Computed values

compound & functional & remark & result \\
\hline
titanium trialuminide (101)/Ge4As2Te7(0001) junction & r²SCAN+rVV10 & this method failed a lab check: work of separation & work of separation 1.36 J/m² \\
copper tantalum sulfide (110)/strontium titanate (110) junction, fit 2 & r²SCAN+rVV10 & - & work of separation 0.939 J/m²; shortest distance across 1.91 Å; interface dipole 2.40 eV \\
amorphous Al0.8Zr0.2O1.37N0.15 gate dielectric on 4H-SiC & r²SCAN & a learned potential made the glass & insulator density 3.45 g/cm³; insulator's optical permittivity 3.20 \\
calcium metaniobate (100)/titanium dioxide (101) [I41/amd] junction & r²SCAN+rVV10 & - & work of separation 0.562 J/m²; shortest distance across 2.25 Å; interface dipole -1.59 eV \\
P21/c NdSe2(100) on Fd-3m Si(100) & r²SCAN+rVV10 with HSE06 band edges & 4f levels left out & valence offset (film less substrate) 0.236 eV; conduction offset (film less substrate) -0.436 eV \\
film of silver(100) on Ca4P2O(001) & r²SCAN+rVV10 with HSE06 band edges & this method failed a lab check: a barrier's change between two metals on one substrate & electron barrier 0.475 eV; hole barrier 1.56 eV \\
beryllium carbide (111)/rhombohedral alumina(01-12) junction & r²SCAN+rVV10 & - & work of separation 1.63 J/m²; shortest distance across 1.63 Å; interface dipole 0.157 eV \\
rhenium(0001) on a corundum-type gallium oxide (01−12) substrate & r²SCAN+rVV10 & - & spacing 1.36 Å \\
bilayer with lanthanum oxybromide on top of germanium monohydride & HSE06 with r²SCAN's spin-orbit shift & - & computed lower sheet's gap 1.95 eV; computed upper sheet's gap 5.54 eV \\
platinum(100) contact to 1L arsenene & r²SCAN+rVV10 & the sheet didn't stay whole & unrelaxed work of separation 2.26 J/m²; spacing 2.13 Å; work function of the contact 5.82 eV; change of vacuum level on adding the sheet -1.12 eV \\
gallium/amorphous alumina & r²SCAN & a learned potential made the glass & work function of the parted electrode 4.22 eV; unrelaxed work of separation 0.748 J/m² \\
sodium(110) on a Sr-terminated strontium hafnate (010) substrate & r²SCAN+rVV10 & this method failed a lab check: a work of adhesion's change between two substrates & work of separation 0.550 J/m²; work of adhesion (at most twice the metal's surface energy) 0.526 J/m²; contact angle 0 degrees \\